Computed values

K2CdZnF6 (space group Fm-3m)
functional: HSE06 hybrid DFT
V/N: 15.3 Å3/atom

fluorine (F) (space group R-3m)
functional: HSE06+D3
V/N: 16.0 Å3/atom

IrCuAl2 (space group Fm-3m)
functional: optB88-vdW
V/N: 13.7 Å3/atom

SnPbYI7 (space group Cm)
functional: rev-vdW-DF2
V/N: 41.4 Å3/atom

BaZn2SiSn (space group I4mm)
functional: DFT (PBEsol)
V/N: 22.3 Å3/atom

YIrAl (space group P-62m)
functional: r2SCAN meta-GGA
V/N: 19.1 Å3/atom

Mg4Sc4ZnAg (space group Cmmm)
functional: r2SCAN meta-GGA
V/N: 21.7 Å3/atom

Ca4NPTe (space group Cmcm)
functional: r2SCAN+rVV10
V/N: 23.9 Å3/atom